Calculated properties

r2SCAN+rVV10 run on amorphous HfO2 surface with an OH density of 6.7 nm⁻², reaction [C4H9S]* + ZrCp(NMe2)3 → NMe2* + [C4H9S]Zr(C5H5)(NMe2)2 (ZrCp(NMe2)3 = (cyclopentadienyl)tris(dimethylamido)zirconium) at a full inhibitor layer of butanethiol (bound by BuSH + OH* → C4H9S* + H2O; 3.3 per nm²), less one molecule per cell,, 1.19 nm² surface unit cell (remark: not checked against measurements; in the adsorbed product the ligand only bridges to the surface; one patch of a glass that a learned potential made) finished: reaction energy (from the separated reactants to the adsorbed products) = -0.52 eV
transition-state theory on optB88-vdW//r2SCAN+rVV10 run on clean platinum (111) surface, reaction MoO2Cl2 → MoO2Cl* + Cl* at a full inhibitor layer of trimethoxy(propyl)silane (bound by Si(nPr)(OMe)3 → SiC6H15O3* + ½ H2; 1.8 per nm²), surface cell area 1.67 nm², p = 10 Pa (remark: not checked against measurements; from a constrained structure, not a true saddle; the top may be a constrained point on the way into the layer; with estimated vibrations) finished: Arrhenius activation energy of the reaction from the adsorbed state (400 °C) = 0.19 eV
rev-vdW-DF2//r2SCAN+rVV10 run on amorphous Al2O3 surface with an OH density of 7.2 nm⁻², reaction O-H* + MoO2Cl2 → O-MoO2Cl* + HCl at a full inhibitor layer of pinacolborane (bound by HBpin + H* → BC6H12O2* + H2; 2.7 per nm²), 1.11 nm² surface unit cell (remark: not checked against measurements; one patch of a glass that a learned potential made; the slab has a lower form) finished: reaction energy (from the separated reactants to the adsorbed products) = 0.27 eV, reaction energy (from the separated reactants to the separated products) = 0.30 eV
rev-vdW-DF2//r2SCAN+rVV10 run on amorphous Ta2O5 with 4.7 OH per nm², carrying the product of O-H* + Mo(PhEt)2 → O-Mo(PhEt)(PhEt·H)*, reaction Mo(PhEt)(PhEt·H)* + H2 → MoH(PhEt)(PhEt·H)* + H* (with that H on an atom that held the fragment), 1.27 nm² cell (remark: not checked against measurements; a higher saddle may lie on the way; a lower path may exist; one patch of a glass that a learned potential made; the precursor's own reaction is doubtful; the reference surface isn't in its lowest form; the slab has a lower form; the surface rearranged as it relaxed) finished: transition-state energy (relative to the separated reactants) = 1.20 eV
HSE06-D3(BJ)//r2SCAN+rVV10 run on Cu2O(100) with 5.6 bridging OH per nm² (a model of copper's native oxide), carrying the product of O-H* + CoCp2 → O-Co(C5H5)* + CpH, reaction Co(C5H5)* + H2 → CoH(C5H5)* + H* (with that H on an atom that held the fragment), 1.43 nm² surface unit cell (remark: not checked against measurements; the precursor's own reaction is doubtful) finished: reaction energy (from the separated reactants to the adsorbed products, with the surface annealed) = -0.43 eV
r2SCAN+rVV10 run on β-Si3N4(0001) with 6.0 Si-H and 6.0 NH per nm², reaction Si-H* + MoCl5 → Si-MoCl4* + HCl, 1.50 nm² cell (remark: not checked against measurements) finished: reaction energy (from the separated reactants to the separated products) = 0.32 eV
transition-state theory on optB88-vdW//r2SCAN+rVV10 run on clean TiN (100) facet, reaction Ru(acac)2(CO)2 → C12H13O6Ru* + H* (by C-H scission, with the H going to the surface's N; Ru(acac)2(CO)2 = bis(acetylacetonato)dicarbonylruthenium) at a full inhibitor layer of aniline (bound by aniline → C6H6N* + ½ H2; 4.5 per nm²), less one molecule per cell,, surface cell area 1.78 nm², p = 10 Pa (remark: not checked against measurements; an unconfirmed saddle; the product can fall back, so it assumes a further step that takes 1 s; with estimated vibrations) finished: log10 of the net rate per site in s⁻¹, ignoring competing reactions (150 °C) = -28.0, log10 of the net rate per site in s⁻¹, ignoring competing reactions (250 °C) = -26.2, log10 of the net rate per site in s⁻¹, ignoring competing reactions (350 °C) = -25.0
optB88-vdW//r2SCAN+rVV10 run on amorphous WO3 surface bearing 4.1 OH groups per square nanometer, a model of the native oxide on W metal, reaction O-[C5H13O2Si]* + MoO2Cl2 → O-MoO2Cl* + [C5H13O2Si]Cl at a full inhibitor layer of trimethoxy(propyl)silane (bound by Si(nPr)(OMe)3 + H* → SiC5H13O2* + CH4O; 2.0 per nm²), 1.46 nm² surface unit cell (remark: not checked against measurements; an unconfirmed saddle; one patch of a glass that a learned potential made) finished: transition-state energy (relative to the separated reactants) = 0.96 eV, activation barrier (from the adsorbed state) = 1.71 eV
rev-vdW-DF2//r2SCAN+rVV10 run on amorphous SiO2 surface with an OH density of 4.1 nm⁻², hydridodimethylaluminium adsorbed on a full inhibitor layer of (dimethylamino)trimethylsilane (bound by SiMe3(NMe2) + H* → SiC3H9* + C2H7N; 2.8 per nm²), less one molecule per cell,, 1.45 nm² surface unit cell (remark: not checked against measurements; one patch of a glass that a learned potential made; the slab has a lower form) finished: molecular adsorption energy (negative if bound) = -0.83 eV
transition-state theory on rev-vdW-DF2//r2SCAN+rVV10 run on clean copper (111) surface, reaction HfCl4 → HfCl3* + Cl* at a full inhibitor layer of hexafluoroacetylacetone (enol) (bound by Hhfac → C5HO2F6* + ½ H2; 2.7 per nm²), surface cell area 1.48 nm², p = 10 Pa (remark: not checked against measurements; from a constrained structure, not a true saddle; the inhibitors move aside, over an unknown barrier; the top may be a constrained point on the way into the layer; with estimated vibrations) finished: log10 of the rate constant of the reaction from the adsorbed state in s⁻¹ (250 °C) = 3.4
HSE06-D3(BJ)//r2SCAN+rVV10 run on AlN(0001), with NH2 on three in four of the top Al atoms and NH3 on the rest, carrying the product of Mo(MeCp)(CO)2(NO) → Mo(MeCp)(CO)(NO)* + CO, reaction Mo(MeCp)(CO)(NO)* + H2 → Mo(MeCp)(CO)(NO)(H2) (which leaves the surface), 1.00 nm² surface unit cell (remark: not checked against measurements; the polar slab has an unscreened field) finished: activation barrier (from the adsorbed state) = 0.91 eV, transition-state energy (relative to the separated reactants) = 0.77 eV, reaction energy (from the separated reactants to the adsorbed products) = -0.06 eV, reaction energy (from the separated reactants to the separated products) = 0.60 eV, desorption energy of the gaseous product = 0.66 eV
transition-state theory on r2SCAN+rVV10 (no better than guessing on published processes) run on bare Cu(111) versus α-cristobalite SiO2(101) with 4.9 Si-H per nm², initial uptake of (cyclopentadienyl)tris(dimethylamido)hafnium with no inhibitor, precursor partial pressure 10 Pa (remark: this method missed its lab check on sticking probabilities; first steps on ideal surfaces, not a film's selectivity; the limits are for a further step that takes 1 s or no time; this approach missed its lab check on selectivity; uptake on Cu(111) may be too high; uptake on H-terminated cristobalite may be too low) finished: lower limit of log10 of the uptake rate on Cu(111) over that on H-terminated cristobalite (150 °C) = 10.4, lower limit of log10 of the uptake rate on Cu(111) over that on H-terminated cristobalite (250 °C) = 9.9, lower limit of log10 of the uptake rate on Cu(111) over that on H-terminated cristobalite (350 °C) = 9.0, upper limit of log10 of the uptake rate on Cu(111) over that on H-terminated cristobalite (150 °C) = 34.9, upper limit of log10 of the uptake rate on Cu(111) over that on H-terminated cristobalite (250 °C) = 29.7, upper limit of log10 of the uptake rate on Cu(111) over that on H-terminated cristobalite (350 °C) = 25.6